Computed values

Crystal, Space group, Functional, Remark, Magnetization M [μB/atom], experiment
orthorhombic CuRhB, Fdd2, DFT-r2SCAN, -, 0.00, -
CoTi3S6, R-3, DFT-r2SCAN, the magnetic order is undecided, 0.00, "CoTi3S6 (phase not stated): saturation moment per atom 0.05 μB (saturation moment, per intercalated metal atom)"
orthorhombic magnesium chromate(VI) (MgCrO4), Cmcm, r2SCAN+rVV10, -, 0.00, -
α-trimagnesium dibismuthide, -, DFT-r2SCAN, -, 0.00, -
orthorhombic Al10Ru2La, Cmcm, DFT-r2SCAN, -, 0.00, -
monoclinic SnNiCu2O4, P2/m, DFT-r2SCAN, -, 0.00, -
inverse trirutile WV2O6, -, DFT-r2SCAN, -, 0.00, -
rhombohedral Bi2PbSe4, R-3m, rev-vdW-DF2, -, 0.00, -
monoclinic GaIrY2, P2_1/m, DFT-r2SCAN, -, 0.00, -
ScHf3O, Pm-3m, DFT-r2SCAN, -, 0.00, -
monoclinic SnHgAg2TeS3, Cm, HSEsol, -, 0.00, -
tetragonal Fe3B2, P4/mbm, DFT-r2SCAN, -, 1.44, -
SiS2, P63mc, HSE06+D3, -, 0.00, -
tetragonal Al4Ga4Fe4Sc, I4/mmm, DFT-r2SCAN, -, 0.57, -
tetragonal cadmium indium selenide (CdIn2Se4), I-42m, r2SCAN+rVV10, -, 0.00, -
orthorhombic bismuth sulphide (Bi2S3), Pnma, HSE06+D3, -, 0.00, -